Simulation summary

- GaAlNP in R3m: r²SCAN unit cell dimension a 3.490 Å, lattice constant c 34.85 Å, mass density 3.840 g/cm³, average nearest-neighbor distance ⟨d_NN⟩ 2.048 Å
- GaInSe₂I₂ in Cm, ε_biax = +1.5% in the (010) plane: r²SCAN+D3(BJ) strain energy E_s 1.290 meV/atom, average in-plane stress (σ_xx + σ_yy)/2 (tensile > 0) 0.386 GPa